First-principles data

1. As2 Cu4 K1 (R-3m, No. 166), -1.5% biaxial strain in the (0001) plane: PBE density of states within about 0.2 eV of the Fermi energy 0.266 states/eV per atom, strain energy per atom 5.061 meV/atom, average of the two in-plane principal stresses (tension taken as positive) -2.846 GPa
2. Sr2ScNbO6 (P4/mmm): MACE-MPA-0 (machine-learned potential) polycrystalline shear modulus in the Voigt-Reuss-Hill approximation 84.19 GPa, aggregate Young's modulus Y (VRH) 212.1 GPa, stiffness matrix element C11 305.9 GPa, stiffness matrix element C12 74.44 GPa, stiffness matrix element C13 74.51 GPa, stiffness matrix element C33 268.1 GPa
3. Fe3 Pd1 (P-6m2, No. 187): PBEsol (remark: doubtful) formation energy from the elements 0.16 eV atom⁻¹
4. Ca2PH (P3m1), on the lattice of Sr2PH: PBEsol average nearest-neighbor distance 2.664 Å, average distance from the Ca site to its first coordination shell 2.896 Å
5. Mo1 Se2, freestanding sheet, -1.5% biaxial strain in its plane: GFN1-xTB (tight binding) strain energy per atom 4.837 meV/atom, mean normal membrane stress (tension positive) -1.600 N/m
6. Cu3Ni2 (P4/mmm): SevenNet-0 (machine-learned potential) V/N 11.4 A^3/atom
7. O4 Si1 Ti1 (Cmmm, No. 65), +3% biaxial strain in the (001) plane, other dimensions held: rigid-ion Morse (force field) strain energy per atom 27.10 meV/atom, average of the two in-plane principal stresses (tension taken as positive) 13.92 GPa
8. Al5 B1 N6 (P3m1, No. 156): MACE-MPA-0 (machine-learned potential) V/N 9.9 A^3/atom
9. Al2 Ga4 P3 Sb3 (Pm, No. 6): PBEsol V/N 24.3 A^3/atom
10. C1 Hf4 N1 (I-4m2, No. 119), -2.25% biaxial strain in the (001) plane: PBEsol a 4.373 Å, c 9.525 Å, theoretical density 13.49 g/cc, average nearest-neighbor distance 2.191 Å, shortest C–neighbor distance in the first coordination shell 2.192 Å, maximum first-shell bond length around carbon 2.244 Å
11. Ag2 In1 Sn1 (Fm-3m, No. 225), at 12 GPa: PBE density of states within about 0.2 eV of the Fermi energy 0.430 states/eV per atom, average vF 11.35 10⁵ m/s
12. Al1 Sb1, freestanding sheet, -0.75% uniaxial strain in its plane, at right angles to a shortest lattice vector: PBEsol (remark: without LO-TO splitting) ω_max(Γ) 311 cm^-1
13. 2H-MoTe2, +1% biaxial strain in the (0001) plane: rev-vdW-DF2 a 3.569 Å, c 13.99 Å, theoretical density 7.555 g/cc, average nearest-neighbor distance 2.738 Å, shortest Te–neighbor distance in the first coordination shell 2.738 Å, maximum first-shell bond length around tellurium 2.738 Å [experimental value: unstrained MoTe2 (2H, P63/mmc): a = 3.519, c = 13.964 Å (slightly Te-deficient, MoTe2-x with x 0.01-0.1); unstrained MoTe2 (hexagonal, P63/mmc): density 7.7 g/cm³ (298 K)]
14. orthorhombic ZnGeN2 (Pna2_1, No. 33), +3% biaxial strain in the (001) plane, other dimensions held: PET-OMat-S (machine-learned potential) strain energy per atom 24.28 meV/atom, average of the two in-plane principal stresses (tension taken as positive) 10.26 GPa
15. CsTlBr3 (Pm-3m), +1.5% uniaxial strain along [110]: PBE+D4 calculated band-gap energy 0.00 eV
16. epsilon-TiH2 (I4/mmm, No. 139), +1% biaxial strain in the (110) plane, other dimensions held: PET-OMat-S (machine-learned potential) (remark: without LO-TO splitting) ω_max(Γ) 1262 cm^-1
17. S2 Se4 Sn3, freestanding sheet, +1% uniaxial strain in its plane, at right angles to a shortest lattice vector: r²SCAN a 6.530 Å, cell length b 11.45 Å, average nearest-neighbor distance 2.639 Å, thickness excluding van der Waals radii 3.170 Å, shortest S–neighbor distance in the first coordination shell 2.592 Å, maximum first-shell bond length around sulfur 2.597 Å
18. body-centered cubic Nb: LDA B0 198 GPa [experimental value: bulk modulus 170 GPa (polycrystal, 293 K)]
19. Al1 Bi1 Se3 (R-3c, No. 167): PBEsol V/N 23.1 A^3/atom
20. cubic LaAlO3 (Pm-3m, No. 221), +3% uniaxial strain along [110], other dimensions held: PBE+D3(BJ) directional harmonic mean hole mass ⟨1/mh*⟩⁻¹ 0.874 m₀, strain energy per atom 11.50 meV/atom, uniaxial stress (tension positive) 10.90 GPa
21. Hf2 N3 Ti1 (C2/m, No. 12), -3% uniaxial strain along [001]: PBEsol maximum first-shell bond length around titanium 2.283 Å, average transverse strain 0.808 %
22. AlB3P4 (P-43m): r²SCAN calculated band-gap energy 1.19 eV
23. Zr3TiO8 (C222): PBEsol (remark: doubtful) directional harmonic mean hole mass ⟨1/mh*⟩⁻¹ 2.934 m₀
24. Cs2 F6 Si1 (Fm-3m, No. 225), +1% uniaxial strain along [111]: HSE06 calculated lowest direct band-gap energy E_dir 9.403 eV
25. bixbyite In2O3 (Ia-3), -1% biaxial strain in the (001) plane: PBEsol calculated lowest direct band-gap energy E_dir 1.051 eV [experimental value: unstrained In2O3 (cubic, Ia-3): band gap 2.8 eV (direct)]
26. Ga3 In1 P4 (R3m, No. 160), +3% biaxial strain in the (0001) plane, other dimensions held: PBEsol directional harmonic mean hole mass ⟨1/mh*⟩⁻¹ 0.183 m₀, strain energy per atom 20.82 meV/atom, average of the two in-plane principal stresses (tension taken as positive) 4.995 GPa
27. Se4 Tl3 V1 (I-43m, No. 217): PBE static dielectric constant ε0 23.5
28. Hg3 O6 S1 (P3_121, No. 152), +2.4% biaxial strain in the (0001) plane, other dimensions held: HSE06@PBE calculated lowest direct band-gap energy E_dir 1.969 eV
29. Fe2GaN3 (Imm2), +1.2% biaxial strain in the (100) plane: SevenNet-0 (machine-learned potential) V/N 10.5 A^3/atom
30. Lu1 Mg2 (P6_3/mmc, No. 194): MACE-MPA-0 (machine-learned potential) lowest q = 0 optical phonon frequency ν_opt (minus sign if imaginary) 27.71 cm^-1
31. K1 O1 Se1 V1 (Pmm2, No. 25): LDA net magnetic moment μ 0.50 μ_B/atom
32. Al2 Ga1 In1 Sb4 (P1, No. 1), P1 order with 54% unlike pairs: PBEsol formation energy from the elements -0.09 eV atom⁻¹